Computed values

| Formula | Symmetry | Case | Theory | Remark | Result |
|---|---|---|---|---|---|
| La-Pt compound La₇Pt₃ | P6₃mc | (0001) surface plane | r²SCAN | - | surface energy 0.90 J/m2 |
| CuMo₂O₇ (copper molybdenum oxide) | P2/c | - | r2SCAN+U | without LO-TO splitting | top optical phonon 1002 cm-1 |